Computed values

When an Al substitutional on C (AlC) in 3C-SiC (F-43m) (charge +1, 2 unpaired electrons, no free-carrier scattering, 1e20 defects/cm³) is calculated with r2SCAN + T-matrix and Boltzmann transport (remark: this method missed its lab check on dopants that give free carriers; the defect's scattering is probably a little low; leaves out scattering by the defect's spin or reorientation; may not be converged in the phonon mesh; rough, as its electronic state depends on the k-points), the lattice thermal conductivity at 200 K is 262 W/(m K), the lattice thermal conductivity at 400 K is 149 W/(m K) and the lattice thermal conductivity at 600 K is 108 W/(m K).

When H on O's site in alpha-Al2O3 (R-3c) (charge +1, no free-carrier scattering, 1e20 defects/cm³, averaged over directions) is calculated with r2SCAN + T-matrix and Boltzmann transport (remark: this method missed its lab check on dopants that give free carriers; the defect's scattering is probably a little low), the lattice thermal conductivity at 200 K is 65.7 W/(m K), the lattice thermal conductivity at 400 K is 25.3 W/(m K) and the lattice thermal conductivity at 600 K is 16.4 W/(m K).

When a Mo substitutional on Ga (MoGa) in zinc-blende GaP (charge +1, 2 unpaired electrons, no free-carrier scattering, 1e20 defects/cm³) is calculated with r2SCAN + T-matrix and Boltzmann transport (remark: this method missed its lab check on dopants that give free carriers; the defect's scattering is probably a little low; leaves out scattering by the defect's spin or reorientation), the lattice thermal conductivity at 200 K is 94.0 W/(m K), the lattice thermal conductivity at 400 K is 49.6 W/(m K) and the lattice thermal conductivity at 600 K is 33.3 W/(m K).

We ran r2SCAN + T-matrix and Boltzmann transport on a W substitutional on In (WIn) in ZnInGaO4 (R3m) (ordered model, charge +3, no free-carrier scattering, 1e20 defects/cm³, averaged over directions) (remark: this method missed its lab check on dopants that give free carriers; the defect's scattering is probably a little low; the change in the bonds probably reaches beyond the atoms calculated; the real, disordered material conducts heat much less well) and found that its lattice thermal conductivity at 200 K is 24.5 W/(m K), its lattice thermal conductivity at 400 K is 12.4 W/(m K) and its lattice thermal conductivity at 600 K is 8.53 W/(m K).

We ran PBEsol (partly with r2SCAN force constants) + T-matrix and Boltzmann transport on a Te substitutional on As (TeAs) in zinc-blende GaAs (charge +1, no free-carrier scattering, 1e20 defects/cm³) (remark: the same calculation in r2SCAN missed its lab check on dopants that give free carriers; the defect's scattering is probably a little low) and found that its lattice thermal conductivity at 200 K is 40.3 W/(m K), its lattice thermal conductivity at 400 K is 20.6 W/(m K) and its lattice thermal conductivity at 600 K is 13.6 W/(m K).

We ran r2SCAN + T-matrix and Boltzmann transport on a Nb substitutional (NbSi) in diamond cubic Si (Fd-3m) (charge -1, 2 unpaired electrons, no free-carrier scattering, 1e20 defects/cm³) (remark: this method missed its lab check on dopants that give free carriers; leaves out scattering by the defect's spin or reorientation) and found that its lattice thermal conductivity at 200 K is 97.4 W/(m K), its lattice thermal conductivity at 400 K is 55.2 W/(m K) and its lattice thermal conductivity at 600 K is 39.7 W/(m K).

We ran r2SCAN + T-matrix and Boltzmann transport on a Sb substitutional (SbC) in diamond (C) (charge +1, no free-carrier scattering, 1e20 defects/cm³) (remark: this method missed its lab check on dopants that give free carriers) and found that its lattice thermal conductivity at 200 K is 620 W/(m K), its lattice thermal conductivity at 400 K is 434 W/(m K) and its lattice thermal conductivity at 600 K is 397 W/(m K).

We ran HSE06 (partly with r2SCAN force constants) + T-matrix and Boltzmann transport on a S substitutional (SGe) in diamond-cubic Ge (Fd-3m) (neutral, 1e20 defects/cm³) (remark: the same calculation in r2SCAN missed its lab check; rough, as its electronic state depends on the k-points; the force constants are rough) and found that its lattice thermal conductivity at 200 K is 46.0 W/(m K), its lattice thermal conductivity at 400 K is 27.8 W/(m K) and its lattice thermal conductivity at 600 K is 20.2 W/(m K).

When a Hf substitutional on B (HfB) in c-BN (charge +1, no free-carrier scattering, 1e20 defects/cm³) is calculated with HSE06 (partly with r2SCAN force constants) + T-matrix and Boltzmann transport (remark: the same calculation in r2SCAN missed its lab check on dopants that give free carriers; the defect's scattering is probably a little low; from a small supercell, whose images affect the defect strongly), the lattice thermal conductivity at 200 K is 271 W/(m K), the lattice thermal conductivity at 400 K is 268 W/(m K) and the lattice thermal conductivity at 600 K is 247 W/(m K).

We ran r2SCAN + T-matrix and Boltzmann transport on an In substitutional on Al (InAl) in B3 AlSb (neutral, 1e20 defects/cm³) (remark: this method missed its lab check) and found that its lattice thermal conductivity at 200 K is 43.7 W/(m K), its lattice thermal conductivity at 400 K is 24.7 W/(m K) and its lattice thermal conductivity at 600 K is 16.9 W/(m K).

When Be on In's site in zinc-blende InP (F-43m) (charge -1, no free-carrier scattering, 1e20 defects/cm³) is calculated with PBEsol (partly with r2SCAN force constants) + T-matrix and Boltzmann transport (remark: the same calculation in r2SCAN missed its lab check on dopants that give free carriers; the defect's scattering is probably a little low), the lattice thermal conductivity at 200 K is 35.9 W/(m K), the lattice thermal conductivity at 400 K is 19.7 W/(m K) and the lattice thermal conductivity at 600 K is 13.0 W/(m K).

When a H substitutional on O (HO) in corundum-type Ga2O3 (charge +1, no free-carrier scattering, 1e20 defects/cm³, averaged over directions) is calculated with r2SCAN + T-matrix and Boltzmann transport (remark: this method missed its lab check on dopants that give free carriers; the defect's scattering is probably a little low), the lattice thermal conductivity at 200 K is 25.2 W/(m K), the lattice thermal conductivity at 400 K is 11.2 W/(m K) and the lattice thermal conductivity at 600 K is 7.32 W/(m K).

When Mg on Si's site in zinc-blende GeSi (F-43m) (ordered model, charge -2, no free-carrier scattering, 1e20 defects/cm³) is calculated with HSE06 (partly with r2SCAN force constants) + T-matrix and Boltzmann transport (remark: the same calculation in r2SCAN missed its lab check on dopants that give free carriers; the change in the bonds probably reaches beyond the atoms calculated; the real, disordered material conducts heat much less well), the lattice thermal conductivity at 200 K is 71.7 W/(m K), the lattice thermal conductivity at 400 K is 41.6 W/(m K) and the lattice thermal conductivity at 600 K is 31.1 W/(m K).

When a B substitutional on Zr (BZr) in monoclinic ZrO2 (P2_1/c) (charge -1, B relaxed off the site, like an interstitial beside a vacancy, no free-carrier scattering, 1e20 defects/cm³, averaged over directions) is calculated with HSE06 (partly with r2SCAN force constants) + T-matrix and Boltzmann transport (remark: the same calculation in r2SCAN missed its lab check on dopants that give free carriers; the defect's scattering is probably a little low; the host's anharmonic force constants fit less well than usual), the lattice thermal conductivity at 200 K is 12.6 W/(m K), the lattice thermal conductivity at 400 K is 6.96 W/(m K) and the lattice thermal conductivity at 600 K is 5.07 W/(m K).

When a Cl substitutional on P (ClP) in zinc-blende BP (F-43m) (charge +2, no free-carrier scattering, 1e20 defects/cm³) is calculated with PBEsol (partly with r2SCAN force constants) + T-matrix and Boltzmann transport (remark: the same calculation in r2SCAN missed its lab check on dopants that give free carriers; from a small supercell, whose images affect the defect strongly), the lattice thermal conductivity at 200 K is 285 W/(m K), the lattice thermal conductivity at 400 K is 134 W/(m K) and the lattice thermal conductivity at 600 K is 94.5 W/(m K).

We ran r2SCAN + T-matrix and Boltzmann transport on an As substitutional on Ge (AsGe) in rutile GeO2 (charge +1, no free-carrier scattering, 1e20 defects/cm³, averaged over directions) (remark: this method missed its lab check on dopants that give free carriers; the defect's scattering is probably a little low; the change in the bonds probably reaches beyond the atoms calculated) and found that its lattice thermal conductivity at 200 K is 89.9 W/(m K), its lattice thermal conductivity at 400 K is 36.0 W/(m K) and its lattice thermal conductivity at 600 K is 22.6 W/(m K).

We ran HSE06 (partly with r2SCAN force constants) + T-matrix and Boltzmann transport on Sb on B's site in cubic BAs (F-43m) (charge +2, no free-carrier scattering, 1e20 defects/cm³) (remark: the same calculation in r2SCAN missed its lab check on dopants that give free carriers; from a small supercell, whose images affect the defect strongly) and found that its lattice thermal conductivity at 200 K is 190 W/(m K), its lattice thermal conductivity at 400 K is 130 W/(m K) and its lattice thermal conductivity at 600 K is 106 W/(m K).

When interstitial B (B(i)) in B3 AlAs (charge +1, no free-carrier scattering, 1e20 defects/cm³) is calculated with PBEsol (partly with r2SCAN force constants) + T-matrix and Boltzmann transport (remark: the same calculation in r2SCAN missed its lab check on dopants that give free carriers; the defect's scattering is probably a little low; from a small supercell, whose images affect the defect strongly; rough, as a distortion around the defect is nearly unstable; rough, as it relaxed to another structure than r2SCAN's; that move may be an artifact of one k-point), the lattice thermal conductivity at 200 K is 35.2 W/(m K), the lattice thermal conductivity at 400 K is 21.7 W/(m K) and the lattice thermal conductivity at 600 K is 15.7 W/(m K).

When an As substitutional on Sn (AsSn) in rutile SnO2 (charge +1, no free-carrier scattering, 1e20 defects/cm³, averaged over directions) is calculated with HSE06 (partly with r2SCAN force constants) + T-matrix and Boltzmann transport (remark: the same calculation in r2SCAN missed its lab check on dopants that give free carriers; the defect's scattering is probably a little low), the lattice thermal conductivity at 200 K is 64.4 W/(m K), the lattice thermal conductivity at 400 K is 29.9 W/(m K) and the lattice thermal conductivity at 600 K is 19.5 W/(m K).

We ran r2SCAN + T-matrix and Boltzmann transport on a N substitutional on O (NO) in bromellite (BeO) (neutral, 1 unpaired electron, 1e20 defects/cm³, averaged over directions) (remark: this method missed its lab check; leaves out scattering by the defect's spin or reorientation) and found that its lattice thermal conductivity at 200 K is 291 W/(m K), its lattice thermal conductivity at 400 K is 159 W/(m K) and its lattice thermal conductivity at 600 K is 107 W/(m K).

When a S substitutional on N (SN) in β-Si3N4 (2c (on the threefold axis) N site, charge +1, no free-carrier scattering, 1e20 defects/cm³, averaged over directions) is calculated with PBEsol (partly with r2SCAN force constants) + T-matrix and Boltzmann transport (remark: the same calculation in r2SCAN missed its lab check on dopants that give free carriers; the defect's scattering is probably a little low; this method makes the pure crystal's conductivity far too high), the lattice thermal conductivity at 200 K is 151 W/(m K), the lattice thermal conductivity at 400 K is 74.9 W/(m K) and the lattice thermal conductivity at 600 K is 50.2 W/(m K).

We ran HSE06 (partly with r2SCAN force constants) + T-matrix and Boltzmann transport on Pt on Ga's site in wurtzite GaN (P63mc) (neutral, 3 unpaired electrons, 1e20 defects/cm³, averaged over directions) (remark: the same calculation in r2SCAN missed its lab check; leaves out scattering by the defect's spin or reorientation) and found that its lattice thermal conductivity at 200 K is 129 W/(m K), its lattice thermal conductivity at 400 K is 78.8 W/(m K) and its lattice thermal conductivity at 600 K is 58.4 W/(m K).

When a Bi substitutional on Mg (BiMg) in rock-salt MgO (charge +1, no free-carrier scattering, 1e20 defects/cm³) is calculated with HSE06 (partly with r2SCAN force constants) + T-matrix and Boltzmann transport (remark: the same calculation in r2SCAN missed its lab check on dopants that give free carriers; the defect's scattering is probably a little low), the lattice thermal conductivity at 200 K is 42.8 W/(m K), the lattice thermal conductivity at 400 K is 26.4 W/(m K) and the lattice thermal conductivity at 600 K is 18.4 W/(m K).

When interstitial H (H(i)) in wurtzite InN (charge +1, no free-carrier scattering, 1e20 defects/cm³, averaged over directions) is calculated with r2SCAN + T-matrix and Boltzmann transport (remark: this method missed its lab check on dopants that give free carriers; the defect's scattering is probably a little low; rough, as an atom is too loosely held to be harmonic), the lattice thermal conductivity at 200 K is 90.4 W/(m K), the lattice thermal conductivity at 400 K is 49.7 W/(m K) and the lattice thermal conductivity at 600 K is 34.3 W/(m K).